Within DFT (PBEsol), Lu substituting for Ba in Ba2ZrSnO6 (space group P4/mmm) (1 in 6) is found to have a lattice constant a of 4.168 Å, a lattice constant c of 8.360 Å, a mean distance from the doped site to its 12 nearest neighbours of 2.828 Å and a change in volume per atom of 1.306 %. A neutral missing strontium atom in tetragonal Sr₂TiSnO₆ (space group I4/m) (simulation box of 30 atoms) was studied in DFT (PBE) (remark: doubtful: the moment doesn't fit the electron count, so bands are partly filled on this k-mesh), where its calculated widest gap near the Fermi level equals 2.998 eV and its calculated gap between filled and empty levels equals 0.000 eV. Within PBE+D3(BJ), trigonal ordered In₀.₅Ga₀.₅Se (space group P-3m1) is found to have a volume of 26.8 Å³ per atom. In substituting for Si (3-fold site) in Si2CGe (space group Pmn21) (6.25% In) was studied in DFT (PBEsol), where its density of states within about 0.4 eV of the Fermi level equals 0.092 states/eV per atom.